Simulation summary

## Mo$_{3}$S$_{3}$Br (No. 148), neutral molybdenum monovacancy, 28-atom supercell, referenced to the pure elements
hybrid DFT (HSE06) results
remark: doubtful: it includes the strain energy of another functional's geometry
ΔE$_{f}$: 2.28 eV

## TaW$_{5}$ (No. 12)
EAM (force field) results
remark: without LO-TO splitting
highest phonon wavenumber at q = 0 (without LO–TO splitting): 226 cm-1

## Nb$_{6}$C$_{3}$N (No. 146), substitutional phosphorus impurity at the carbon site (site 1 of 3), site fraction 1/12
DFT-PBEsol results
density of electronic states g(E) within roughly 0.4 eV on either side of the Fermi level: 0.436 states/eV per atom

## Fe$_{3}$Co$_{2}$Ni$_{3}$ (No. 99), (110) slab, 3.4 Å slab
DFT-PBEsol results
net spin moment: 1.81 μ_B/atom

## Ta4NbGe3 (I4/mcm)
hybrid DFT (HSE06) results
calculated energy gap: 0.00 eV

## Mg2Al3B10 (P6/mmm), Ga substituting for Al (site 1 of 2), 8.33% Ga
DFT (r2SCAN) results
density of electronic states g(E) within roughly 0.4 eV on either side of the Fermi level: 0.097 states/eV per atom

## cubic CaSiO$_{3}$ perovskite, substitutional lutetium impurity at the calcium site, site fraction 1/8
DFT (r2SCAN) results
substitution energy: 2.88 eV

## SrZnOTe (No. 36)
r2SCAN+rVV10 results
m$_{h}$* (harmonic average over directions): 0.371 m₀

## Ir$_{2}$Si (No. 62), (001) slab, 3.8 Å slab
DFT-PBEsol results
workfunction: 4.93 eV

## Ca$_{2}$Pb$_{2}$TeS$_{3}$ (No. 139)
DFT-PBEsol results
isotropic aggregate V$_{P}$: 4.041 km/s
polycrystalline transverse sound velocity: 2.256 km/s
Debye characteristic temperature from elastic data: 251.0 K

## TiNi$_{4}$Al$_{5}$ (No. 123), substitutional zinc impurity at the nickel site (site 2 of 2), site fraction 1/16
DFT (r2SCAN) results
density of electronic states g(E) within roughly 0.4 eV on either side of the Fermi level: 0.455 states/eV per atom

## Ba$_{2}$AuCu (No. 38), (110) slab, 9.7 Å slab
BLYP results
density of electronic states g(E) within roughly 0.2 eV on either side of the Fermi level: 0.684 states/eV per atom

## stannite Cu2HgGeS4 (I-42m), Si substituting for Cu, 10% Si
DFT (r2SCAN) results
lattice parameter a: 5.474 angstrom
c: 10.82 angstrom
average nearest-neighbor distance at the 4-coordinate dopant site: 2.155 angstrom
relative change in volume per atom: 1.764 %

## Au4Al (P213), (001) surface, 13.8 Å film
DFT (r2SCAN) results
surface energy per unit area: 1.09 J/m^2

## Sc8BiSb3S4 (Fmm2)
DFT-PBEsol results
volume per atom: 21.2 Å3/atom

## full-Heusler ZrNi$_{2}$Ga, (110) slab, 4.3 Å slab
rev-vdW-DF2 results
remark: doubtful: it includes the strain energy of another functional's geometry
surface energy per unit area: 1.78 J/m^2

## Nb$_{3}$Au$_{2}$ (No. 139)
BLYP results
density of electronic states g(E) within roughly 0.4 eV on either side of the Fermi level: 0.679 states/eV per atom

## BaPb$_{2}$I$_{6}$ (No. 166), neutral iodine-on-lead antisite defect, 36-atom supercell, referenced to the pure elements
r2SCAN+D3(BJ) results
remark: doubtful: it includes the strain energy of another functional's geometry
ΔE$_{f}$: 2.87 eV

## Pd$_{4}$As (No. 114), (001) slab, 5.7 Å slab
DFT-PBEsol results
workfunction: 4.70 eV

## Zr$_{5}$Mo (No. 123)
MACE-MPA-0 (machine-learned potential) results
C$_{44}$: 30.61 GPa
ν$_{H}$: 0.386
isotropic aggregate V$_{P}$: 4.343 km/s
polycrystalline transverse sound velocity: 1.875 km/s
Debye characteristic temperature from elastic data: 225.8 K

## tetragonal MnRh$_{2}$Sb, (100) slab, 8.2 Å slab
PBEsol+DMFT results
largest long-lived d-shell local moment in the paramagnetic state: 4.135 μB
maximum instantaneous local moment of a d shell: 4.199 μB

## HfGeN2O (Cc), (010) surface, 12.3 Å film
DFT (LDA) results
EA: 2.93 eV

## CaLa$_{2}$CoO$_{6}$ (No. 148), neutral fluorine in an interstitial position, 30-atom supercell, referenced to the pure elements
DFT (r2SCAN) results
remark: doubtful: the run may have ended in a false, metastable or unconverged electronic or spin state
ΔE$_{f}$: -1.72 eV

## Nb4VGe3 (I4/mcm), (100) surface, 10.0 Å film
PET-MAD-S 1.6 (machine-learned potential) results
surface energy per unit area: 2.54 J/m^2

## Eu$_{2}$H$_{3}$Cl (No. 164), neutral europium monovacancy, 24-atom supercell
DFT-PBEsol results
calculated energy gap between occupied and unoccupied states: 0.000 eV

## SrCaNI (No. 166), (11-20) slab, 3.9 Å slab
hybrid DFT (HSE06) results
calculated energy gap: 2.00 eV

## MgTi$_{5}$ (No. 187)
HISS results
density of electronic states g(E) within roughly 0.2 eV on either side of the Fermi level: 0.476 states/eV per atom

## PtZn3, (100) film, about 8 Å thick
HISS results
calculated energy gap: 0.00 eV

## Sr$_{2}$RhGa (No. 160)
DFT-PBEsol results
C$_{33}$: 28.14 GPa
C$_{44}$: 4.82 GPa
ν$_{H}$: 0.360
isotropic aggregate V$_{P}$: 2.913 km/s
polycrystalline transverse sound velocity: 1.363 km/s
Debye characteristic temperature from elastic data: 144.3 K

## Bi2Sb2Se3Te3, neutral Sb-on-Te antisite (3-fold site) in a sheet, 20-atom cell
hybrid DFT (HSE06) results
total magnetic moment per cell: 1 μB
largest atomic spin magnetic moment: 0.218 μB

## K$_{2}$Pd$_{2}$CoS$_{4}$ (No. 69)
HISS results
largest atomic spin magnetic moment: 1.061 μB

## La$_{4}$SbP$_{2}$Se (No. 10), neutral selenium-on-phosphorus antisite defect (site 1 of 2), 32-atom supercell
DFT (r2SCAN) results
avg. 1NN radial relaxation around the defect (+ outward, − inward): 0.085 angstrom
maximum host-atom displacement: 0.089 angstrom